vdW-DF-C09 predicts that triclinic AsF4 (P1, no. 1) has a me* of 1.48 m_e.
DFT (LDA) gives monoclinic indium telluride chloride (InTeCl) (C2/m, no. 12) (remark: doubtful: the cells may differ in a second way, such as a distortion that only some of them made, so their differences needn't come from the stated change) a me* of 0.49 m_e.
r2SCAN+D3(BJ) predicts that orthorhombic C2H6IN (Pbca, no. 61) has a me* of 2.47 m_e.
LDA+SOC gives cubic silver(I) selenide (Ag2Se) (Pn-3m, no. 224) a me* of 0.26 m_e. Experiment gives Ag2Se (P212121) an electron mass of 0.1 m_e (in equilibrium with selenium).
r2SCAN+D3(BJ) predicts that cubic neon (Ne) (Fm-3m, no. 225) has a me* of 0.76 m_e. Experiment gives Ne (solid, Fm-3m) an electron mass of 0.5 m_e (from Wannier series of methyl iodide impurity, impurity absorption spectra).
DFT-PBEsol predicts that AlGaN2 (P3m1) (-2.4% uniaxial strain along [0001]) has a me* of 0.24 m_e.
r2SCAN+D3(BJ) gives orthorhombic C2H10N2O5 (P2_12_12, no. 18) (biaxial ε∥ = +1.6%, (100) plane) a me* of 1.79 m_e.
DFT (r2SCAN) gives C8H2Cl4O4 (C2/m) (at 4.5 GPa) (remark: doubtful) a me* of 1.99 m_e.